GaHf2C (space group R3m)
functional: HSE
bulk elastic modulus: 145 GPa

SrTlO3 (space group Pm-3m)
functional: r²SCAN
bulk elastic modulus: 117 GPa

Ag7Cu (space group Fm-3m)
functional: MACE-MPA-0 (machine-learned potential)
bulk elastic modulus: 87 GPa

In2Se (space group P-3m1)
functional: optPBE-vdW
bulk elastic modulus: 20 GPa

LiBaSeF (space group P4/nmm)
functional: PET-MAD-S 1.6 (machine-learned potential)
bulk elastic modulus: 42 GPa

BiOF (space group R-3m), lattice parameters set to HoOF values
functional: GGA-PBEsol
bulk elastic modulus: 237 GPa

VNa3SSe3 (space group R3m)
functional: r²SCAN
bulk elastic modulus: 9 GPa

CsCrS2O8 (space group P-3)
functional: MACE-MPA-0 (machine-learned potential)
bulk elastic modulus: 33 GPa

Pd2Ni7 (space group P-62m)
functional: PET-OMat-S (machine-learned potential)
bulk elastic modulus: 183 GPa

Sb4Te2S (space group R-3m)
functional: LDA
bulk elastic modulus: 49 GPa

CoSi2 (space group C2/m)
functional: GGA-PBEsol
bulk elastic modulus: 176 GPa
expt.: CoSi2 (Fm-3m): bulk modulus 158 GPa (298 K, 660 Å film on Si(100), from fitted C11 and C12, Brillouin scattering)

Al4Ga2InSc3As10 (space group C2)
functional: PET-MAD-S 1.6 (machine-learned potential)
bulk elastic modulus: 63 GPa

CoCu4Al5 (space group C2/m)
functional: GGA-PBEsol
bulk elastic modulus: 134 GPa

CuTi2Sb3 (space group P-4m2)
functional: GGA-PBEsol
bulk elastic modulus: 106 GPa

C7H5As (space group Pc)
functional: PET-OMAD-S+D3(BJ) (machine-learned potential)
bulk elastic modulus: 9 GPa

Cd3PbSe2Te2 (space group Fmm2)
functional: PET-OMat-S (machine-learned potential)
bulk elastic modulus: 33 GPa

MgSn2P2 (space group Cmc21)
functional: PET-MAD-S 1.6 (machine-learned potential)
bulk elastic modulus: 31 GPa

Ca3Ag2In (space group P4/mmm)
functional: r²SCAN
bulk elastic modulus: 40 GPa

MnMgSi (space group P4/nmm)
functional: HSE
remark: doubtful
bulk elastic modulus: 62 GPa

Ni3Sb (space group Pm-3m)
functional: GGA-PBEsol
bulk elastic modulus: 191 GPa

PbZr4SiN2 (space group P2/m), lattice parameters set to Ti4PbSiN2 values
functional: GGA-PBEsol
bulk elastic modulus: 325 GPa

Zn2Co3B2 (space group Cmmm), lattice parameters set to Co3Al2B2 values
functional: GGA-PBEsol
bulk elastic modulus: 188 GPa

Ag3Pt (space group Pm-3m)
functional: PET-OMAD-S (machine-learned potential)
bulk elastic modulus: 145 GPa

Ga6Zn6Fe (space group C2/m)
functional: MACE-MPA-0 (machine-learned potential)
remark: doubtful: it relaxed to a cell whose proportions differ from the given one's by over 8%
bulk elastic modulus: 64 GPa

rock-salt BaO
functional: GGA-PBEsol
bulk elastic modulus: 78 GPa
expt.: bulk modulus 74.06 GPa (298 K, isothermal)

AgCo4Rh3 (space group Pmm2)
functional: SevenNet-0 (machine-learned potential)
bulk elastic modulus: 172 GPa

TiZr2HfTe8 (space group P2/m)
functional: r²SCAN+D3(BJ)
bulk elastic modulus: 28 GPa

RbSbTe2 (space group R3m)
functional: PET-OMat-S (machine-learned potential)
bulk elastic modulus: 24 GPa

MgNbCu2 (space group Fm-3m)
functional: GGA-PBEsol
bulk elastic modulus: 135 GPa

YLa5As6 (space group C2/m)
functional: SevenNet-0 (machine-learned potential)
bulk elastic modulus: 64 GPa

Zn6FeIr (space group Pmm2)
functional: MACE-MPA-0 (machine-learned potential)
remark: not the ground state
bulk elastic modulus: 114 GPa

In2MgS3 (space group P-3m1), lattice parameters set to MgY2S3 values
functional: r²SCAN
bulk elastic modulus: 80 GPa